DFT results

Q: What does r²SCAN+rVV10 give for Si(111) with a full top-site H termination (one H per top Si atom) after adsorbing 1.7 HF per nm² (in-plane supercell area: 1.15 nm2) (remark: a rebuilt layer, which a real surface needn't reach; this method missed its lab check on level shifts)?
A: The highest occupied state of the slab relative to the vacuum level is -5.21 eV and the lowest empty electronic level of the slab, measured from vacuum is -3.85 eV.

Q: What does r²SCAN+rVV10 give for the etch step (*O)SiF3 + H2O(g) → *OH + SiF3(OH)(g) (H2O breaking the last Si-O back bond; once the site has reacted with 2 HF) on α-cristobalite SiO2(101) surface with a coverage of 4.9 F/nm² (lateral cell size: 1.63 nm²)?
A: The vacuum-referenced energy of the slab's highest occupied state after reaction and desorption of any volatile product is -8.83 eV, the E_LUMO of the reacted slab (E_vac = 0, any gas product removed) is -2.01 eV and the Δμ⊥ per cell (outward positive, post-step minus pre-step surface, any gas product gone) is 0.28 e Å.